Calculated properties

Task: estimate the PET-OMat-S (machine-learned potential) result for Ta2CN in Cmc21.
Answer: average volume per atom 11.2 Å³ per atom

Task: estimate the r²SCAN result for monoclinic Cu$_{3}$SbTe$_{3}$S in Cm, monoclinic.
Answer: average volume per atom 25.6 Å³ per atom

Q: What does r²SCAN give for MgZn₂Cd₃SeSTe₄ in No. 8?
A: The average volume per atom is 29.7 Å³ per atom.

Task: estimate the PET-OMat-S (machine-learned potential) result for monoclinic Sr$_{2}$IrGa$_{2}$ in C2/m, monoclinic.
Answer: average volume per atom 26.3 Å³ per atom

Q: What does r²SCAN give for orthorhombic K$_{2}$TeI$_{2}$Br$_{2}$ in Fmmm, orthorhombic?
A: The average volume per atom is 39.5 Å³ per atom.

Q: What does HSE06 give for Mg3Y2Au2 in Cmmm?
A: The average volume per atom is 24.2 Å³ per atom.

Q: What does TM give for cubic CoN in F-43m, cubic?
A: The average volume per atom is 9.4 Å³ per atom.

Q: What does PBEsol give for orthorhombic IrNi$_{5}$CuAu in Immm, orthorhombic?
A: The average volume per atom is 11.9 Å³ per atom.

Q: What does rVV10 give for monoclinic CrTe$_{2}$I in C2/m, monoclinic?
A: The average volume per atom is 31.7 Å³ per atom.

Task: estimate the r²SCAN result for hexagonal ZrMo$_{6}$P$_{4}$ in P-6m2, hexagonal.
Answer: average volume per atom 14.8 Å³ per atom

Q: What does PBEsol give for tetragonal La$_{2}$Cu$_{4}$GeSb$_{3}$ in P-4m2, tetragonal?
A: The average volume per atom is 20.2 Å³ per atom.

Task: estimate the r²SCAN result for tetragonal CuAgZnSiS$_{4}$ in I-4, tetragonal.
Answer: average volume per atom 19.3 Å³ per atom

Q: What does PBEsol+D3(BJ) give for rhombohedral K$_{5}$CuBi$_{2}$ in R-3m, rhombohedral?
A: The average volume per atom is 33.7 Å³ per atom.

Task: estimate the PET-OMat-S (machine-learned potential) result for monoclinic Ag$_{2}$Au$_{7}$Cu in Pm, monoclinic.
Answer: average volume per atom 17.4 Å³ per atom

Task: estimate the SevenNet-0 (machine-learned potential) result for cubic Ta$_{3}$TiMn$_{8}$Al$_{4}$ in Pm-3m, cubic.
Answer: average volume per atom 13.4 Å³ per atom

Task: estimate the PBEsol result for triclinic Mg$_{2}$Zn$_{3}$S$_{3}$O$_{2}$ in P1, triclinic.
Answer: average volume per atom 16.3 Å³ per atom